DFT results

Compound, Space group, Theory, Result
WRu5, P-62m, PET-OMAD-S (machine-learned potential), formation energy -0.02 eV/atom
NiTa2O6, C2/m, DFT-PBEsol, lowest optical phonon at the zone centre (negative if imaginary) -135.0 cm⁻¹
Sn3Ti2S7Se3, P3m1, MACE-MPA-0+D3(BJ) (machine-learned potential), formation energy -0.80 eV/atom
In6P3NSb2, P3m1, HISS, density of states within about 0.4 eV of the Fermi level 0.064 states/eV per atom